A C atom (in a molecule with no bond to the surface; bonded to 3 H and C; 1.4 Å below the adsorbate-free surface's top heavy atom) of intact adsorbed acetylacetone (enol) on α-cristobalite SiO2(101) surface with 2.4 OSi(CH3)3 and 2.4 OH groups per nm² (adsorbed at a surface density of 0.61 × 10¹⁴ per cm²) was studied in r²SCAN+rVV10 (remark: one of several forms of this termination; at best metastable, as a reacted form is lower), where its minimum bond distance r_min(C–H) equals 1.09 angstrom, its length of the longest carbon–hydrogen bond equals 1.10 angstrom and its C–C bond length equals 1.48 angstrom. A C atom (bonded to 3 H and Al, and to Ru of the surface; C-Al 2.01 Å, C-surface Ru 2.54 Å; one of 2 alike) of intact adsorbed AlMe3 on Ru(0001) (clean surface) (adsorbed at a surface density of 0.99 × 10¹⁴ per cm²) was studied in r²SCAN+rVV10 (remark: at best metastable, as a reacted form is lower), where its minimum bond distance r_min(C–H) equals 1.09 angstrom, its length of the longest carbon–hydrogen bond equals 1.11 angstrom and its height z (z = 0 at the top heavy atom of the adsorbate-free surface) equals 2.6 angstrom. A C atom (in C2H6Ga; bonded to 3 H and Ga; one of 2 alike) of reacted GaMe3 (split into C2H6Ga (on P) and CH3 (on In)) on clean InP(110) surface (adsorbed at a surface density of 0.68 × 10¹⁴ per cm²) was studied in r²SCAN+rVV10 (remark: other products may be lower), where its minimum bond distance r_min(C–H) equals 1.09 angstrom, its length of the longest carbon–hydrogen bond equals 1.10 angstrom, its C–Ga bond length equals 1.96 angstrom and its height z (z = 0 at the top heavy atom of the adsorbate-free surface) equals 1.7 angstrom. Within r²SCAN+rVV10, a C atom (bonded to 3 H and C; one of 6 alike) of gaseous bis(tert-butyl)tellurium (Te(tBu)2) (isolated, in vacuum) is found to have a minimum bond distance r_min(C–H) of 1.09 angstrom, a length of the longest carbon–hydrogen bond of 1.10 angstrom and a C–C bond length of 1.53 angstrom. Within r²SCAN+rVV10, a C atom (bonded to 3 H and N; one of 6 alike) of intact adsorbed ZrCp(NMe2)3 on amorphous HfO2 with 6.7 OH groups/nm² (adsorbed at a surface density of 0.84 × 10¹⁴ per cm²) (remark: one small patch, and a learned potential made the glass; a bond of the surface opens) is found to have a minimum bond distance r_min(C–H) of 1.09 angstrom, a length of the longest carbon–hydrogen bond of 1.10 angstrom, a C–N bond length of 1.45 angstrom and a height z (z = 0 at the top heavy atom of the adsorbate-free surface) of 3.5 angstrom. Within r²SCAN+rVV10, a C atom (bonded to 3 H and N; one of 10 alike) of intact adsorbed Ta(NMe2)5 on clean TiN(100) surface (adsorbed at a surface density of 0.86 × 10¹⁴ per cm²) is found to have a minimum bond distance r_min(C–H) of 1.08 angstrom, a length of the longest carbon–hydrogen bond of 1.11 angstrom, a C–N bond length of 1.47 angstrom and a height z (z = 0 at the top heavy atom of the adsorbate-free surface) of 2.7 angstrom. Within r²SCAN+rVV10, a C atom (in C9H17N2Zr; bonded to 3 H and N; one of 4 alike) of the adsorbed product of the step O-H* + ZrCp(NMe2)3 → O-Zr(C5H5)(NMe2)2* + HNMe2 on hydroxylated α-Al2O3(0001) termination with 15.3 μ-OH/nm² (adsorbed at a surface density of 0.73 × 10¹⁴ per cm²) (remark: the product may have lower forms) is found to have a minimum bond distance r_min(C–H) of 1.09 angstrom, a length of the longest carbon–hydrogen bond of 1.11 angstrom, a C–N bond length of 1.44 angstrom and a height z (z = 0 at the top heavy atom of the adsorbate-free surface) of 3.0 angstrom. A C atom (bonded to 3 H and N; one of 2 alike) of intact adsorbed Me2NNH2 on bare Cu(111) (coverage 1.14 per nm²) was studied in r²SCAN+rVV10, where its minimum bond distance r_min(C–H) equals 1.09 angstrom, its length of the longest carbon–hydrogen bond equals 1.10 angstrom, its C–N bond length equals 1.47 angstrom and its height z (z = 0 at the top heavy atom of the adsorbate-free surface) equals 3.1 angstrom. Within r²SCAN+rVV10, a C atom (bonded to 3 H and N; one of 3 alike) of intact adsorbed NMe3 on (110) surface of molybdenum with a 2×1 superstructure of oxygen in threefold hollows at half-monolayer coverage (adsorbed at a surface density of 0.89 × 10¹⁴ per cm²) is found to have a minimum bond distance r_min(C–H) of 1.09 angstrom, a length of the longest carbon–hydrogen bond of 1.10 angstrom, a C–N bond length of 1.47 angstrom and a height z (z = 0 at the top heavy atom of the adsorbate-free surface) of 2.0 angstrom. Within r²SCAN+rVV10, a C atom (bonded to 2 H, C and Al, and to Co of the surface) of intact adsorbed AlEt3 on clean Si-Co-Si trilayer-terminated CoSi2(111) (adsorbed at a surface density of 0.91 × 10¹⁴ per cm²) (remark: at best metastable, as a reacted form is lower) is found to have a minimum bond distance r_min(C–H) of 1.09 angstrom, a length of the longest carbon–hydrogen bond of 1.12 angstrom, a C–C bond length of 1.54 angstrom, a C–Al bond length of 2.28 angstrom, an adsorbate–surface C–Co bond length of 2.17 angstrom and a height z (z = 0 at the top heavy atom of the adsorbate-free surface) of 2.0 angstrom. A C atom (in C4H10AlO; bonded to 3 H and C; one of 2 alike) of reacted AlMe2(OiPr) (split into C4H10AlO (on Al and Ru) and CH3 (on Ru)) on clean RuAl(110) surface (adsorbed at a surface density of 1.00 × 10¹⁴ per cm²) was studied in r²SCAN+rVV10 (remark: other products may be lower), where its minimum bond distance r_min(C–H) equals 1.09 angstrom, its length of the longest carbon–hydrogen bond equals 1.12 angstrom, its C–C bond length equals 1.52 angstrom and its height z (z = 0 at the top heavy atom of the adsorbate-free surface) equals 3.0 angstrom. A C atom (in CH3; bonded to 3 H, and to 3 W of the surface) of reacted SiMe3(NHSiMe3) (split into C5H16NSi2 (on W) and CH3 (on W)) on W(110) (clean surface) (adsorbed at a surface density of 0.88 × 10¹⁴ per cm²) was studied in r²SCAN+rVV10 (remark: other products may be lower), where its minimum bond distance r_min(C–H) equals 1.11 angstrom, its length of the longest carbon–hydrogen bond equals 1.13 angstrom, its min. C-W bond length (to surface) equals 2.26 angstrom, its longest C–W bond length to the surface equals 2.51 angstrom and its height z (z = 0 at the top heavy atom of the adsorbate-free surface) equals 1.7 angstrom. A C atom (in C6H18N3Si; bonded to 3 H and N; C-N 1.45 Å) of reacted SiH(NMe2)3 (split into C6H18N3Si (on Rh) and H (on Rh)) on Rh(111) (clean surface) (adsorbed at a surface density of 1.01 × 10¹⁴ per cm²) was studied in r²SCAN+rVV10 (remark: other products may be lower), where its minimum bond distance r_min(C–H) equals 1.09 angstrom, its length of the longest carbon–hydrogen bond equals 1.10 angstrom and its height z (z = 0 at the top heavy atom of the adsorbate-free surface) equals 3.6 angstrom. A C atom (bonded to 3 H and N; one of 10 alike) of intact adsorbed Ta(NMe2)5 on Ir(111) (clean surface) (adsorbed at a surface density of 0.98 × 10¹⁴ per cm²) was studied in r²SCAN+rVV10 (remark: partly dissociated, with a bond stretched by over 18%), where its minimum bond distance r_min(C–H) equals 1.09 angstrom, its length of the longest carbon–hydrogen bond equals 1.10 angstrom, its C–N bond length equals 1.45 angstrom and its height z (z = 0 at the top heavy atom of the adsorbate-free surface) equals 5.5 angstrom. A C atom (bonded to 3 H and Al; one of 3 alike) of intact adsorbed AlMe3 on (OH + H)/Si(100)-(2×1) (one pair per dimer, all OH on one side of the row) (adsorbed at a surface density of 0.85 × 10¹⁴ per cm²) was studied in r²SCAN+rVV10 (remark: at best metastable, as a reacted form is lower), where its minimum bond distance r_min(C–H) equals 1.09 angstrom, its length of the longest carbon–hydrogen bond equals 1.10 angstrom, its C–Al bond length equals 1.98 angstrom and its height z (z = 0 at the top heavy atom of the adsorbate-free surface) equals 1.0 angstrom. A C atom (bonded to 3 H and N; one of 8 alike) of gaseous tetrakis(dimethylamino)silane (Si(NMe2)4) (isolated, in vacuum) was studied in r²SCAN+rVV10, where its minimum bond distance r_min(C–H) equals 1.09 angstrom, its length of the longest carbon–hydrogen bond equals 1.10 angstrom and its C–N bond length equals 1.45 angstrom.